First-principles data

When a recoiling W atom in WS2 (2H polytype, bonded to 6 S, 150-atom cell at 0 K, at r2SCAN+rVV10's lattice, kicked about 3° off [-1010], 38° from pointing at a bonded neighbour, on a line that passes 1.5 Å from the S atom 1.9 Å ahead, one trajectory after a recoil of 32.6 eV) is calculated with r²SCAN molecular dynamics (remark: may be off, as a trajectory didn't conserve energy well), the distance of the struck atom from its site (at 8.88 fs) is 0.51 Å, the distance of the struck atom from its site (at 13.05 fs) is 0.73 Å, the distance of the struck atom from its site (at 20.08 fs) is 1.06 Å, the distance of the struck atom from its site (at 29.52 fs) is 1.41 Å, the distance of the struck atom from its site (at 41.28 fs) is 1.70 Å and the distance of the struck atom from its site (at 66.12 fs) is 1.99 Å.
We ran r²SCAN molecular dynamics on a recoiling C atom in SiC (F-43m) (bonded to 4 Si, 184-atom cell at 0 K, kicked along [-0.2 -1 -0.57], 29° from pointing at a bonded neighbour, on a line that passes 0.9 Å from the Si atom 1.6 Å ahead, one trajectory after a recoil of 35.7 eV) and found that its distance of the struck atom from its site (at 24.54 fs) is 2.32 Å, its distance of the struck atom from its site (at 36.86 fs) is 2.45 Å, its distance of the struck atom from its site (at 56.19 fs) is 2.59 Å, its distance of the struck atom from its site (at 80.79 fs) is 2.50 Å, its distance of the struck atom from its site (at 121.63 fs) is 1.87 Å and its distance of the struck atom from its site (at 181.05 fs) is 2.04 Å.
We ran r²SCAN molecular dynamics on a recoiling S atom in MoS2 (2H structure, 3-fold Mo coordination, 150 atoms per simulation cell, 0 K, r2SCAN+rVV10 lattice, initial velocity ≈3° from [10-10] and 65° from one of the atom's outgoing bond vectors, along a line missing the Mo 3.7 Å ahead by 1.4 Å, single 15.7 eV recoil event) and found that its distance of the struck atom from its site (at 3.48 fs) is 0.34 Å, its distance of the struck atom from its site (at 5.86 fs) is 0.56 Å, its distance of the struck atom from its site (at 8.33 fs) is 0.78 Å, its distance of the struck atom from its site (at 12.26 fs) is 1.12 Å, its distance of the struck atom from its site (at 18.13 fs) is 1.55 Å and its distance of the struck atom from its site (at 26.92 fs) is 2.09 Å.
We ran r²SCAN molecular dynamics on a recoiling N atom in N2OSi2 (single 17.2 eV recoil event, 200-atom sinoite supercell with a > b > c at 0 K, struck atom 3-fold coordinated by Si, momentum along [-0.17 1 -0.64], at 54° to the direction of a bonded atom, initial line of flight passing 1.4 Å from the Si atom 1.0 Å ahead) and found that its distance of the struck atom from its site (at 27.66 fs) is 2.22 Å, its distance of the struck atom from its site (at 39.22 fs) is 2.59 Å, its distance of the struck atom from its site (at 58.4 fs) is 2.82 Å, its distance of the struck atom from its site (at 86.47 fs) is 2.26 Å, its distance of the struck atom from its site (at 132.08 fs) is 2.30 Å and its distance of the struck atom from its site (at 195.24 fs) is 1.99 Å.